AlNb4VN6 (space group P3m1) was studied in r2SCAN, where its mean density of states in a window of roughly ±0.4 eV centred on E_F equals 0.485 states/eV per atom.

Within GLLB-SC, ordered Cd0.5Hg0.5BrI (space group P-4m2) (remark: doubtful) is found to have a direction-averaged hole mass m_h (harmonic mean) of 0.726 m_e.

Au2CoCuPd2 (space group Pm) (+2% biaxial strain in the (001) plane) was studied in PBE, where its maximum distance from Pd to its first-shell neighbors equals 2.904 Å and its ε_zz (z normal to the (001) plane) equals -1.758 %.

Within PET-OMAD-S (machine-learned potential), Al3PtRh2 (space group Cmmm) is found to have a minimum optical phonon frequency ω_min at the Γ point (imaginary modes negative) of 102.1 cm⁻¹.

Within rVV10, C3Pt2Si3Sn2 (space group P3m1) (-2.4% biaxial strain in the (11-20) plane) is found to have a cell parameter a of 3.222 Å, a unit-cell parameter c of 16.40 Å, a D_calc of 8.240 g/cm3, a mean NN distance of 2.072 Å, a d_min(Sn–first shell) of 2.130 Å and a maximum distance from Sn to its first-shell neighbors of 2.213 Å.

Ba3O9Ti2Zr (space group Amm2) (+1% biaxial strain in the (001) plane) was studied in r2SCAN, where its cell parameter a equals 4.121 Å, its lattice constant b equals 5.805 Å, its unit-cell parameter c equals 17.16 Å, its D_calc equals 6.009 g/cm3, its mean NN distance equals 2.144 Å and its d_min(Ti–first shell) equals 1.891 Å.

Within PET-OMat-S (machine-learned potential), alpha-N4Si3 (space group P31c) (+1.5% shear strain between [1-100] and [0001]) is found to have a strain-induced change in total energy of 0.875 meV atom⁻¹ and a stress in shear of 1.796 GPa.

ordered Mg0.75Zn0.25S (space group P4/mmm) was studied in PBE+D3, where its enthalpy of formation equals -1.32 eV/atom.